{"compound": "BaCuZnSn2", "space_group": "I-4m2", "system": "119Sn Mössbauer spectrum", "method": "DFT (r2SCAN)", "Sn IS vs. CaSnO3 or SnO2 [mm/s]": 1.94, "quadrupole splitting (QS) at the Sn site [mm/s]": -0.92, "principal component of the electric field gradient at the tin site [×10²¹ V/m²]": 10.9, "Sn-site field-gradient asymmetry parameter": 0.31}
{"compound": "orthorhombic V6W5Cr", "space_group": "Immm", "method": "DFT (r2SCAN)", "V 3d PDOS at E_F (states/eV/V atom)": 0.74, "W 5d PDOS at E_F (states/eV/W atom)": 0.47, "Cr 3d PDOS at E_F (states/eV/Cr atom)": 0.89}